Crystal & Space group & Functional & net spin moment [Bohr magnetons per atom] \\
\hline
Cr4Cu3CaO12 & Im-3 & PBE+U & 0.2 \\
α-chromia & - & SCAN & 0.0 \\